DFT results

When a pair made of a La substitutional on Zr and a W substitutional on Hf (LaZr–WHf) in ordered Hf<sub>0.5</sub>Zr<sub>0.5</sub>O<sub>2</sub> (Pc, #7) (polar orthorhombic phase, Hf and Zr in alternate (001) planes, charge 0, spin 1/2, about C1 symmetry, nucleus: O with 1 W at 1.98 Å, 2 Zr at 2.15 to 2.27 Å and 1 Hf at 2.38 Å, 1.98 Å from the atom with the most spin) is calculated with DFT-HSE06, the smallest-magnitude principal value of the ¹⁷O hyperfine tensor is 4.77 MHz, the intermediate-magnitude principal value of the ¹⁷O hyperfine tensor is 7.43 MHz, the principal component of A(¹⁷O) with the largest absolute value is -7.81 MHz and the core spin-polarisation contribution to A<sub>iso</sub>(¹⁷O) is 1.02 MHz.
When Cl on O's site next to Fe on Ga's site in β-Ga2O3 (C2/m) (charge +1, spin 5/2, on the O site with 3 Ga at a mean 1.91 Å and the Ga site with 6 O at a mean 2.00 Å, about C1 symmetry, nucleus: O with 3 Ga at 1.87 to 2.13 Å and 1 Fe at 1.94 Å, 1.94 Å from the atom with the most spin) is calculated with DFT-HSE06, the smallest-magnitude principal value of the ¹⁷O hyperfine tensor is -7.89 MHz, the intermediate-magnitude principal value of the ¹⁷O hyperfine tensor is -8.64 MHz, the principal component of A(¹⁷O) with the largest absolute value is -17.9 MHz and the core spin-polarisation contribution to A<sub>iso</sub>(¹⁷O) is 3.62 MHz.
When a pair made of a Mg substitutional on Al and an O monovacancy (MgAl–VO) in θ-Al<sub>2</sub>O<sub>3</sub> (charge 0, spin 1/2, on the O site with 3 Al at a mean 1.83 Å and the Al site with 6 O at a mean 1.93 Å, about C1 symmetry, nucleus: O with 4 Al at 1.78 to 1.99 Å, 1.78 Å from the atom with the most spin) is calculated with DFT-HSE06 (remark: this charge is never the stable one), the smallest-magnitude principal value of the ¹⁷O hyperfine tensor is -14.6 MHz, the intermediate-magnitude principal value of the ¹⁷O hyperfine tensor is -14.7 MHz, the principal component of A(¹⁷O) with the largest absolute value is -25.0 MHz and the core spin-polarisation contribution to A<sub>iso</sub>(¹⁷O) is 2.30 MHz.
When Mn on Zr's site in monoclinic ZrO2 (P21/c) (charge 0, spin 3/2, about C1 symmetry, nucleus: O with 1 Mn at 2.03 Å and 3 Zr at 2.17 to 2.31 Å, 2.03 Å from the atom with the most spin) is calculated with DFT-HSE06, the smallest-magnitude principal value of the ¹⁷O hyperfine tensor is -2.13 MHz, the intermediate-magnitude principal value of the ¹⁷O hyperfine tensor is -2.43 MHz, the principal component of A(¹⁷O) with the largest absolute value is 4.33 MHz and the core spin-polarisation contribution to A<sub>iso</sub>(¹⁷O) is -1.22 MHz.
We ran DFT-HSE06 on a pair made of a Ca substitutional on Hf and a N substitutional on O (CaHf–NO) in monoclinic HfO<sub>2</sub> (charge -2, spin 1/2, on the O site with 4 Hf at a mean 2.20 Å, about C1 symmetry, nucleus: O with 2 Hf at 1.96 to 2.04 Å and 1 Ca at 2.21 Å, 2.69 Å from the atom with the most spin) and found that its smallest-magnitude principal value of the ¹⁷O hyperfine tensor is -5.76 MHz, its intermediate-magnitude principal value of the ¹⁷O hyperfine tensor is -5.93 MHz, its principal component of A(¹⁷O) with the largest absolute value is -19.5 MHz and its core spin-polarisation contribution to A<sub>iso</sub>(¹⁷O) is 3.43 MHz.
We ran DFT-HSE06 on a pair made of a F substitutional on O and a Ti substitutional on Hf (FO–TiHf) in HfSiO<sub>4</sub> (I4<sub>1</sub>/amd, #141) (charge -1, spin 1, about Cs symmetry, nucleus: O with 1 Si at 1.60 Å, 1 Ti at 2.11 Å and 1 Hf at 2.13 Å, 2.11 Å from the atom with the most spin) and found that its smallest-magnitude principal value of the ¹⁷O hyperfine tensor is 4.95 MHz, its intermediate-magnitude principal value of the ¹⁷O hyperfine tensor is 5.40 MHz, its principal component of A(¹⁷O) with the largest absolute value is 5.58 MHz and its core spin-polarisation contribution to A<sub>iso</sub>(¹⁷O) is 0.23 MHz.
We ran DFT-HSE06 on a pair made of a Cu substitutional on Zn and a N substitutional on O (CuZn–NO) in wurtzite ZnO (charge -1, spin 1/2, about C3v symmetry, nucleus: O with 4 Zn at 1.95 to 2.01 Å, 3.8 Å from the atom with the most spin, mean of 6 alike) and found that its smallest-magnitude principal value of the ¹⁷O hyperfine tensor is 0.71 MHz, its intermediate-magnitude principal value of the ¹⁷O hyperfine tensor is 1.11 MHz, its principal component of A(¹⁷O) with the largest absolute value is 1.18 MHz and its core spin-polarisation contribution to A<sub>iso</sub>(¹⁷O) is -0.07 MHz.
We ran DFT-HSE06 on a Ti substitutional on La (TiLa) in hexagonal La<sub>2</sub>O<sub>3</sub> (P-3m1, #164) (charge 0, spin 1/2, about Cs symmetry, nucleus: O with 5 La at 2.45 to 2.80 Å, 3.35 Å from the atom with the most spin) and found that its smallest-magnitude principal value of the ¹⁷O hyperfine tensor is -1.25 MHz, its intermediate-magnitude principal value of the ¹⁷O hyperfine tensor is -1.26 MHz, its principal component of A(¹⁷O) with the largest absolute value is -2.35 MHz and its core spin-polarisation contribution to A<sub>iso</sub>(¹⁷O) is 0.06 MHz.
When C on Si's site next to S on O's site in α-quartz SiO2 (P3221) (charge +1, spin 1/2, about C1 symmetry, nucleus: O with 2 Si at 1.61 Å, 3.17 Å from the atom with the most spin) is calculated with DFT-HSE06, the smallest-magnitude principal value of the ¹⁷O hyperfine tensor is -5.50 MHz, the intermediate-magnitude principal value of the ¹⁷O hyperfine tensor is -5.52 MHz, the principal component of A(¹⁷O) with the largest absolute value is -12.2 MHz and the core spin-polarisation contribution to A<sub>iso</sub>(¹⁷O) is 1.53 MHz.
When a pair made of a F substitutional on O and an Y substitutional on Ge (FO–YGe) in α-quartz GeO<sub>2</sub> (charge +1, spin 1/2, about C1 symmetry, nucleus: O with 1 Ge at 1.80 Å and 1 Y at 2.63 Å, with the most spin) is calculated with DFT-HSE06, the smallest-magnitude principal value of the ¹⁷O hyperfine tensor is 90.6 MHz, the intermediate-magnitude principal value of the ¹⁷O hyperfine tensor is 94.3 MHz, the principal component of A(¹⁷O) with the largest absolute value is -317 MHz and the core spin-polarisation contribution to A<sub>iso</sub>(¹⁷O) is 116 MHz.
When a Mn substitutional on Mg (MnMg) in periclase (MgO) (charge +1, spin 2, about D4h symmetry, nucleus: O with 1 Mn at 1.98 Å and 5 Mg at 2.12 to 2.26 Å, 1.98 Å from the atom with the most spin, mean of 4 alike) is calculated with DFT-HSE06, the smallest-magnitude principal value of the ¹⁷O hyperfine tensor is 1.47 MHz, the intermediate-magnitude principal value of the ¹⁷O hyperfine tensor is -2.81 MHz, the principal component of A(¹⁷O) with the largest absolute value is -3.37 MHz and the core spin-polarisation contribution to A<sub>iso</sub>(¹⁷O) is 0.03 MHz.